DFT results

Cs2LuGaO4 (space group P1) by r2SCANh -> V/N 21.5 Å^3/atom